- SiSn in Cm: PET-OMat-S (machine-learned potential) volume 27.5 Å³ per atom
- Ba$_3$SSe$_2$ in P$\bar{6}$m2: PBE+D3 bulk modulus 42 GPa
- HfZrN$_2$ in C2/m: PW91 density of states within about 0.2 eV of the Fermi level 0.317 states/eV per atom
- BeCdZnS$_3$ in P3m1: PBE density 3.912 g/cm³, mean distance to the nearest neighbour 2.263 Å, lattice constant a 3.810 Å, lattice constant c 9.555 Å, mean distance from the Be site to its 4 nearest neighbours 2.233 Å
- cubic barium metatitanate in Pm$\bar{3}$m: GLLB-SC theoretical band gap 3.75 eV [expt.: band gap 3.41 eV (thermal gap from high-temperature equilibrium conductivity (above 600 C), conductivity minimum vs PO2)]
- InGaSSe in P$\bar{6}$m2, +1% equibiaxial strain in (0001): PBE+D3(BJ) strain normal to the (0001) plane -0.653 %
- TiHf$_2$NbO$_8$ in Cmm2, shear strain of +4.5% between the [001] and [100] directions: vdW-DF2 largest spin moment on one atom 0.440 μB
- Cr$_4$S$_3$OBr$_4$, nanosheet: r²SCAN net magnetic moment 1.00 μB per atom
- PdCoSi4 in R-3m, at 10 GPa: PET-OMAD-S (machine-learned potential) volume 13.2 Å³ per atom
- TaSiC$_2$ in R3m, at the lattice parameters of TiSiC$_2$: PET-OMat-S (machine-learned potential) elastic constant C44 50.72 GPa, Poisson's ratio (Hill average) 0.337, longitudinal speed of sound in a polycrystal 6.438 km/s, transverse speed of sound in a polycrystal 3.195 km/s, elastic Debye temperature 467.2 K
- nickel monoantimonide in Fm$\bar{3}$m: WC theoretical band gap 0.00 eV
- InGaS2 in P-6m2, +0.75% biaxial strain in the (0001) plane: LDA volume 23.1 Å³ per atom